Simulation summary

crystal & case & theory & remark & Fermi-referenced Rh 3d5/2 XPS binding energy calibrated to a single measured peak [eV] & Rh 3d5/2 chemical shift referenced to the substrate's own Rh 3d5/2 line [eV] \\
\hline
uncovered (111) face of rhodium & surface Rh atom (bonded to 9 Rh, and to C of the adsorbate; 0.2 Å above the adsorbate-free surface's top heavy atom; one of 2 alike) beside intact adsorbed CoCp(CO)2, θ = 1.01 nm⁻² & RPBE ΔSCF on r²SCAN+rVV10 geometries & its lab check passed, but had no case like this; at best metastable, as a reacted form is lower & 307.30 & 0.08 \\